Calculated properties

1. α-quartz SiO2(10-10) with 7.6 vicinal silanols per nm², after replacing 5.3 OH per nm² by Cl, in-plane supercell area: 1.31 nm2: HSE06//r2SCAN+rVV10 highest occupied energy level in the top half of the slab with respect to vacuum -8.86 eV, CBM of the slab's upper half vs. vacuum -1.26 eV
2. o-hafnium oxide (space group Pca2₁, orthorhombic), N dopant on an O site, O site in a shell of 3 Hf, mean radius 2.10 Å, charge states +2 and +1 with net moments of 1 μB and 0 μB respectively, the +1 state being metastable: r²SCAN (remark: this method missed its lab check) (+2/+1) thermodynamic transition level above the valence band edge 1.30 eV, (+2/+1) thermodynamic transition level below the conduction band edge 3.64 eV